Crystal	Space group	Case	lab value	Method	Remark	net magnetic moment μ [μB/atom]
tetragonal MnAl	P4/mmm, #123	uniaxial strain ε = -0.75% along [001]	-	MS-PBEl	-	1.26
monoclinic TiV2SnS8	P2/m, #10	-	-	BEEF-vdW	doubtful: it relaxed to a cell whose proportions differ from the given one's by over 8%	0.15
B20 MnSi	P2_13, #198	under an applied pressure of 15 GPa	MnSi (P213) at ambient pressure: saturation moment per atom = 0.2 μB (magnetization measurement)	DFT (r2SCAN)	-	0.50
tetragonal Bi2RuFeO6	P4/mmm, #123	-	-	OFR2	-	0.58
trigonal Tm2O2Te	P-3m1, #164	-	-	PBEsol+SOC	-	0.59
monoclinic FeMn2S4	C2/m, #12	-	-	DFT (r2SCAN)	doubtful: the cell isn't fully relaxed	1.53
Mn2Fe3Pt5	P4/mmm	on the lattice of Mn2Fe3Ni5	-	AM05	doubtful	0.43
trigonal Hf2V2SSe7	P3m1, #156	-	-	SOGGA	-	0.14
tetragonal PtNi6Au	P4/mmm, #123	-	-	MS1	-	0.65
L12 Fe3Ga	-	uniaxial strain ε = -0.75% along [111]	-	hybrid DFT (HSE06)	-	1.96
tetragonal Mn2PtIn3	P4/mmm, #123	-	-	DFT-LDA	-	1.04
cubic Sc11Fe3Ir	Fm-3m, #225	-	-	DFT (PBE)	-	0.00